Simulation summary

MgPd6Pt [Fm-3m] / DFT-r2SCAN / shear modulus: 53.1 GPa / Young's modulus: 145 GPa / Poisson ratio: 0.37 / density: 11.9 g/cm³ / hydrostatic bulk modulus: 179 GPa / universal anisotropy index: 1.3
SnSb4Te7 [P21/m] / r2SCAN+rVV10 / electrons per atom (filled shells, Te 5s): 1.9 / band centre from the valence band top (filled shells, Te 5s): -11.21 eV / electrons per atom (filled shells, Te 5p): 4.3 / band centre from the valence band top (filled shells, Te 5p): -2.70 eV
La8P3OSe4 [R-3m] / r2SCAN+rVV10 / wavelength (dip in reflectance): 660 nm / reflectance (dip in reflectance): 7 %
Na2CeBiS4 [P2/m] / DFT-r2SCAN / calculated band gap: 0.66 eV